r²SCAN predicts that the (100) surface of BaMnN3 (Cmcm) (8.3 Å film) has a surface energy of 0.96 J/m².